DFT results

* cubic Y$_2$O$_3$ [#206], nearest-neighbor Ge$_\text{Y}$–O$_\text{i}$ pair, charge +1, C1 symmetry, local vibrational mode: the only one found about its light atoms, mainly a stretch of O-O: PBEsol at r2SCAN's lattice (remark: its lab check passed, but had no case like this) harmonic vibrational wavenumber 883 cm-1